DFT results

At the r²SCAN level, GaZnTi₆ (No. 187) shows a formation energy of -0.06 eV atom⁻¹.